LaAgSnSe3 in P2_1/m; hybrid DFT (HSE06); theoretical bandgap energy 1.64 eV
NiGe(BO3)2 in R-3; r²SCAN+U; Curie-Weiss temperature θCW 1.8 K
Bi2ZnO6 in P-31m; DFT (r2SCAN); elastic modulus c11 229 GPa; elastic modulus c12 140 GPa; elastic modulus c13 75.4 GPa; elastic modulus c33 134 GPa; elastic modulus c44 39.8 GPa; elastic modulus c15 18.9 GPa
CaTiIr2 in P4/mmm; DFT (r2SCAN); real relative permittivity (n² − k²) at 633 nm 5.1; imaginary permittivity ε″ at 633 nm 16